DFT results

the gas-phase reaction SiCl4 + NH3 → SiCl3(NH2) + HCl / ωB97M-V//PBE0-D3(BJ) / enthalpy of reaction at 298 K: 14.5 kJ/mol / free energy change ΔG for the reaction at 298 K, 1 bar: 8 kJ/mol / free energy change ΔG for the reaction at 500 K, 1 bar: 4 kJ/mol / free energy change ΔG for the reaction at 700 K, 1 bar: -2 kJ/mol
gas-phase reaction AlH2(N(CH3)2) → AlH(N(CH3)2) + H / rev-vdW-DF2//PBE0-D3(BJ) (remark: not checked against measurements) / enthalpy of reaction at 298 K: 349.6 kJ/mol
the gas-phase reaction CH2ICHO → CH2CHO + I / optB88-vdW//PBE0-D3(BJ) / enthalpy of reaction at 298 K: 190.7 kJ/mol
the gas-phase ligand exchange Al(CH3)2Cl + SiH2Cl2 → Al(CH3)Cl2 + SiH2ClCH3 / r²SCAN-D4//ωB97X-D3(BJ) (remark: not checked against measurements) / ΔH_rxn at 298 K: -70.7 kJ/mol
metathesis reaction AlF3 + BH3 → AlHF2 + BH2F in the gas phase / r²SCAN-D4//ωB97X-D3(BJ) (remark: not checked against measurements) / ΔH_rxn at 298 K: 17.1 kJ/mol
vapor-phase reaction of the acetylacetonate complex Rh(acac) with SiH4 yielding RhH(SiH3)(acac), acac: acetylacetonate / CCSD(T)//ωB97X-D3(BJ) (remark: the same calculation in ωB97M-V missed its lab check on transition metals' reaction enthalpies; a ground state's spin is unsure; the bond is only partly broken in the product) / ΔH_rxn at 298 K: -228.8 kJ/mol
gas-phase reaction Cu(Me-amd) → CuH + CH3NC(CH3)NCH2, Me-amd: N,N'-dimethylacetamidinate / ωB97M(2)//PBE0-D3(BJ) (remark: not checked against measurements) / enthalpy of reaction at 298 K: 169.2 kJ/mol
gas-phase reaction between RuO4 and HI yielding the addition product RuO3(OH)I / PW6B95-D3(BJ)//ωB97X-D3(BJ) (remark: not checked against measurements; a species has a lower, rearranged form) / ΔH_rxn at 298 K: 53.1 kJ/mol
gas-phase reaction TiCp2HCl → TiCp2 + HCl / ωB97M(2)//PBE0-D3(BJ) (remark: not checked against measurements) / enthalpy of reaction at 298 K: 217.0 kJ/mol
gas-phase reaction Sn(tBu)(NMe2)3 + H2O → Sn(tBu)(NMe2)2(OH) + HNMe2 / ωB97M(2)//PBE0-D3(BJ) (remark: not checked against measurements) / enthalpy of reaction at 298 K: -31.8 kJ/mol
the gas-phase silylation MoO2Cl2 + SiHCl3 → MoO2(SiCl3)Cl + HCl / PBE0-D3(BJ)//ωB97X-D3(BJ) (remark: not checked against measurements; a species has a lower, rearranged form) / ΔH_rxn at 298 K: 109.2 kJ/mol
gas-phase reaction SiH3OCH(CH2N(CH3)2)(CH3) → SiH3OC(CH2)(CH3) + HN(CH3)2 / RPBE//PBE0-D3(BJ) (remark: not checked against measurements) / enthalpy of reaction at 298 K: 10.1 kJ/mol
the gas-phase reaction Al(dmap)(CH3)2 → Al(CH3N(CH2)CH2CH(CH3)O)(CH3) + CH4, dmap: 1-dimethylamino-2-propoxide / optB88-vdW//PBE0-D3(BJ) (remark: not checked against measurements) / enthalpy of reaction at 298 K: 94.9 kJ/mol
gas-phase reaction Ti(OMe)4 + NH3 → Ti(NH2)(OMe)3 + MeOH / PBE0-D3(BJ) (remark: not checked against measurements) / enthalpy of reaction at 298 K: 65.1 kJ/mol / ΔS(298 K, 1 bar) for the reaction: 17 J/(mol K)
gas-phase reaction SeH(NCO) → Se + HNCO / ωB97M(2)//PBE0-D3(BJ) (remark: not checked against measurements) / enthalpy of reaction at 298 K: 98.7 kJ/mol
gas-phase reaction P(CH3)3 → P(CH3)2 + CH3 / ωB97M(2)//PBE0-D3(BJ) / enthalpy of reaction at 298 K: 315.4 kJ/mol